MgCdSTe in P3m1, +1% uniaxial strain along [0001], other dimensions held / r2SCAN / strain energy E<sub>s</sub> 0.723 meV/atom / uniaxial tensile stress (negative in compression) 0.788 GPa
wurtzite ZnS in P6<sub>3</sub>mc, +2.25% strain applied along the [1-100] axis / PBEsol / strain energy E<sub>s</sub> 2.672 meV/atom / uniaxial tensile stress (negative in compression) 2.110 GPa
Sc2HfC2 in Immm / r2SCAN / a 3.282 Å / b-axis lattice constant 4.659 Å / unit cell dimension c 10.03 Å / crystallographic density D<sub>x</sub> 6.334 g/cm³ / mean NN distance 2.289 Å / average bond length from Sc to its 4 closest atoms 2.317 Å
TeSe<sub>3</sub>O<sub>8</sub> in Ama2, -2% strain applied along the [010] axis / r2SCAN+D3(BJ) / largest Se–ligand distance in the first coordination shell 1.811 Å / average strain perpendicular to the loading direction 0.508 %
MgWRh<sub>2</sub> in P4/mmm / PET-OMat-S (machine-learned potential) / Hill shear modulus 89.33 GPa / Hill-averaged Young's modulus 227.2 GPa / C<sub>11</sub> 312.7 GPa / C<sub>12</sub> 91.81 GPa / C<sub>13</sub> 119.4 GPa / C<sub>33</sub> 216.9 GPa
Sc<sub>3</sub>GeSe<sub>2</sub> in Immm, uniaxial strain ∥ [100]: +3%, transverse dimensions constant / MACE-MPA-0 (machine-learned potential) / strain energy E<sub>s</sub> 6.908 meV/atom / uniaxial tensile stress (negative in compression) 3.436 GPa
tetragonal HfO<sub>2</sub> / r2SCAN / average high-frequency dielectric constant 4.729 / static refractive index n(0) averaged over directions 2.175 / double refraction (n<sub>e</sub> − n<sub>o</sub>) -0.109 [observed: HfO2 (phase not stated): electronic permittivity = 4 (from refractive index squared), refractive index = 1.95 (infrared)]
Mo<sub>2</sub>Ru<sub>3</sub>Ni in P-6m2 / HSE06 / N(E) within ~0.2 eV of E<sub>F</sub> 0.587 states/eV per atom / spin polarization near the Fermi level 1.36 % / largest single-site spin moment (m<sub>max</sub>) 0.966 Bohr magnetons
ordered Ba<sub>1.5</sub>Sr<sub>0.5</sub>HfSe<sub>0.5</sub>S<sub>3.5</sub> in P1 / PBEsol (remark: doubtful) / electron effective mass m* 2.05 m_e
cubic AlAs, +3% strain applied along the [110] axis / r2SCAN / crystallographic density D<sub>x</sub> 3.643 g/cm³ / mean NN distance 2.460 Å / shortest bond length from As to its first coordination sphere 2.460 Å / largest As–ligand distance in the first coordination shell 2.483 Å / average strain perpendicular to the loading direction -0.737 % [observed: unstrained AlAs (F-43m): density = 3.79 g/cm³ (298 K)]
Rb<sub>2</sub>KIrO<sub>6</sub> in Fm-3m / r2SCAN / median energy of optical transitions 2.002 eV
SrZnSi<sub>3</sub> in I4mm / r2SCAN / phonon-limited in-plane resistivity ρ<sub>ab</sub> at 300 K 13.97 μΩ cm / c-axis resistivity due to electron-phonon scattering at 300 K 124.7 μΩ cm / dimensionless electron–phonon coupling λ<sub>el</sub>-ph 0.714 / electronic mean free path at T = 300 K 6.992 nm
L12 CrPd<sub>3</sub>, -1% strain applied along the [001] axis / LDA / N(E) within ~0.4 eV of E<sub>F</sub> 1.215 states/eV per atom / largest single-site spin moment (m<sub>max</sub>) 2.853 Bohr magnetons
SrCaI3Br in C2/m / rVV10 / average volume per atom 40.9 Å3/atom
K2RbBiF6 in R3, +2% biaxial strain in the (11-20) plane / PBEsol / average volume per atom 21.2 Å3/atom
rock-salt SiC in Fm-3m / RPA@r2SCAN / ΔE<sub>f</sub> 0.47 eV atom⁻¹ [observed: SiC (phase not stated): formation enthalpy = -65.3 kJ/mol (298 K, marked uncertain)]
Sr<sub>2</sub>Ag<sub>3</sub>In in Cm / PBEsol (remark: without LO-TO splitting) / maximum zone-center phonon frequency (no LO-TO splitting) 145 cm^-1
CrSiTe<sub>3</sub> in R-3, +0.8% strain applied along the [1-100] axis / PET-OMat-S+D3(BJ) (machine-learned potential) / strain energy E<sub>s</sub> 0.386 meV/atom / uniaxial tensile stress (negative in compression) 0.609 GPa
Mg<sub>2</sub>Au<sub>3</sub>Zn<sub>3</sub> in Amm2 / PET-MAD-S 1.6 (machine-learned potential) / K<sub>0</sub> 85 GPa
GaB3Sb3As in Pmm2 / r2SCAN / crystallographic density D<sub>x</sub> 5.849 g/cm³ / mean NN distance 2.231 Å / a 3.778 Å / b-axis lattice constant 7.551 Å / unit cell dimension c 5.397 Å / mean bond length between the B site and its 4 nearest neighbours 2.275 Å
Ga3AlSeTe3S2 in Cm / vdW-DF2 / N(E) within ~0.4 eV of E<sub>F</sub> 0.094 states/eV per atom
NiPd<sub>3</sub>Si<sub>8</sub> in Pm-3m / r2SCAN / average volume per atom 15.3 Å3/atom
chalcopyrite MgSiAs<sub>2</sub>, -1% equibiaxial strain in (110) / PET-OMat-S+D3(BJ) (machine-learned potential) / Tr(κ<sub>L</sub>)/3 at 300 K 8.316 W m⁻¹ K⁻¹ / phonon thermal conductivity κ<sub>ph</sub> in the plane normal to c at 300 K 8.386 W m⁻¹ K⁻¹ / c-axis component of the lattice thermal conductivity tensor at 300 K 8.176 W m⁻¹ K⁻¹ / average κ<sub>L</sub> at 300 K (isotopically pure) 8.395 W m⁻¹ K⁻¹
La<sub>6</sub>Al<sub>2</sub>CO in Fm-3m / PET-OMAD-S (machine-learned potential) / Hill shear modulus 26.76 GPa / Hill-averaged Young's modulus 69.92 GPa / maximum zone-centre vibrational frequency of the computational cell 350.8 cm^-1 / polycrystalline Poisson's ratio ν (Hill average) 0.306 / longitudinal wave speed c<sub>L</sub> in a polycrystal 4.068 km s⁻¹ / speed of sound (shear waves, polycrystal) 2.150 km s⁻¹
Cu<sub>2</sub>MgSiO<sub>4</sub> in C2/m / HSE06 / calculated bandgap 2.83 eV
CoNiCuSn2 in P3m1, +1% biaxial strain in the (11-20) plane / r2SCAN / average volume per atom 15.7 Å3/atom
TeO2 in C2 / LDA / calculated bandgap 2.59 eV [observed: TeO2 (amorphous): optical gap = 3.79 eV (bulk glass)]
HfNbSnC in P-3m1 / r2SCAN / N(E) within ~0.2 eV of E<sub>F</sub> 0.342 states/eV per atom
LiAg<sub>4</sub>F<sub>5</sub> in I4/m / PBEsol (remark: doubtful: the gap is so narrow that the bands may be inverted) / hole eff. mass (directional harmonic avg.) 2.032 m_e
Pb₂AcNaS₄ in I4/mmm / PBEsol (remark: doubtful) / average high-frequency dielectric constant 10.93 / static refractive index n(0) averaged over directions 3.306
Nb<sub>5</sub>VN<sub>3</sub> in Cm / PBEsol / N(E) within ~0.4 eV of E<sub>F</sub> 0.483 states/eV per atom / Hill shear modulus 135.9 GPa / Hill-averaged Young's modulus 350.1 GPa / maximum zone-centre vibrational frequency of the computational cell 631.8 cm^-1 / mixing enthalpy with respect to P-31m Nb<sub>2</sub>N and P-31m V<sub>2</sub>N 33.45 meV/atom / polycrystalline Poisson's ratio ν (Hill average) 0.288
ordered Sn<sub>0.3</sub>Ge<sub>0.1</sub>Si<sub>0.6</sub> in R3m / PET-MAD-S 1.6+D3(BJ) (machine-learned potential) / frequency of the lowest Γ-point optical mode (negative values denote imaginary frequencies) 40.07 cm^-1